Calculated properties

r2SCAN+rVV10 gives CuZr4Te8 (space group F-43m) a bare intraband plasma frequency ħω_p of 2.12 eV, a lowest plasmon excitation energy of 16.71 eV, a solar absorptance of an opaque sample of 62 %, a luminous transmittance T_lum for a 10 nm thin film of 50 % and an average imaginary part of the interband relative permittivity (800–2500 nm) of 12. r2SCAN+rVV10 predicts that Sr3Zn2Bi4 (space group C2/m) has a bare intraband plasma frequency ħω_p of 2.07 eV, a smallest principal value of unscreened ħω_p of 0.96 eV, a lowest plasmon excitation energy of 11.53 eV, a solar absorptance of an opaque sample of 60 %, a luminous transmittance T_lum for a 10 nm thin film of 26 % and a width of the hyperbolic region of 0.29 eV. r²SCAN predicts that Mg4NiPt2 (space group R-3m) has a bare intraband plasma frequency ħω_p of 4.94 eV, a smallest principal value of unscreened ħω_p of 4.44 eV, a lowest plasmon excitation energy of 6.92 eV, a plasmonic figure of merit −ε′/ε″ at 633 nm of 0.66, a solar absorptance of an opaque sample of 32 % and a luminous transmittance T_lum for a 10 nm thin film of 30 %. r²SCAN gives HfTa4Mo (space group C2/m) a bare intraband plasma frequency ħω_p of 5.90 eV, a smallest principal value of unscreened ħω_p of 4.99 eV, a lowest plasmon excitation energy of 21.19 eV, a plasmonic figure of merit −ε′/ε″ at 633 nm of 0.24, a solar absorptance of an opaque sample of 36 % and a luminous transmittance T_lum for a 10 nm thin film of 27 %. r²SCAN gives Mg4IrAg (space group C2/m) a bare intraband plasma frequency ħω_p of 5.64 eV, a smallest principal value of unscreened ħω_p of 4.95 eV, a lowest plasmon excitation energy of 10.73 eV, a plasmonic figure of merit −ε′/ε″ at 633 nm of 0.38, a solar absorptance of an opaque sample of 35 % and a luminous transmittance T_lum for a 10 nm thin film of 30 %. r²SCAN gives La2Pt3Ge (space group Fmmm) a bare intraband plasma frequency ħω_p of 2.17 eV, a smallest principal value of unscreened ħω_p of 1.86 eV, a lowest plasmon excitation energy of 11.75 eV, a plasmonic figure of merit −ε′/ε″ at 633 nm of 0.29, a solar absorptance of an opaque sample of 44 % and a luminous transmittance T_lum for a 10 nm thin film of 36 %. r²SCAN gives HfZrSi (space group Ima2) a bare intraband plasma frequency ħω_p of 3.53 eV, a smallest principal value of unscreened ħω_p of 2.74 eV, a lowest plasmon excitation energy of 18.12 eV, a solar absorptance of an opaque sample of 46 %, a luminous transmittance T_lum for a 10 nm thin film of 25 % and a width of the hyperbolic region of 0.00 eV. r²SCAN predicts that Ag3Zn4 (space group Immm) has a bare intraband plasma frequency ħω_p of 8.93 eV, a smallest principal value of unscreened ħω_p of 8.30 eV, a lowest plasmon excitation energy of 8.99 eV, a plasmonic figure of merit −ε′/ε″ at 633 nm of 1.1, a solar absorptance of an opaque sample of 19 % and a luminous transmittance T_lum for a 10 nm thin film of 26 %. r²SCAN gives PdCuAl3 (space group Cmc2_1) a bare intraband plasma frequency ħω_p of 3.54 eV, a smallest principal value of unscreened ħω_p of 2.95 eV, a lowest plasmon excitation energy of 16.76 eV, a plasmonic figure of merit −ε′/ε″ at 633 nm of 0.06, a solar absorptance of an opaque sample of 35 % and a luminous transmittance T_lum for a 10 nm thin film of 13 %. r²SCAN gives Na2Pt3Ga (space group R-3m) a bare intraband plasma frequency ħω_p of 4.99 eV, a smallest principal value of unscreened ħω_p of 4.56 eV, a plasmonic figure of merit −ε′/ε″ at 633 nm of 0.48, a solar absorptance of an opaque sample of 40 %, a luminous transmittance T_lum for a 10 nm thin film of 31 % and a width of the hyperbolic region of 0.00 eV. r²SCAN predicts that CeRu2P2 (space group I4/mmm) has a bare intraband plasma frequency ħω_p of 2.75 eV, a smallest principal value of unscreened ħω_p of 2.48 eV, a lowest plasmon excitation energy of 17.42 eV, a solar absorptance of an opaque sample of 48 %, a luminous transmittance T_lum for a 10 nm thin film of 22 % and a width of the hyperbolic region of 0.00 eV. r²SCAN predicts that NbVMn2 (space group Fm-3m) has a bare intraband plasma frequency ħω_p of 5.31 eV, a lowest plasmon excitation energy of 9.80 eV, a solar absorptance of an opaque sample of 43 %, a luminous transmittance T_lum for a 10 nm thin film of 21 % and an average imaginary part of the interband relative permittivity (800–2500 nm) of 29.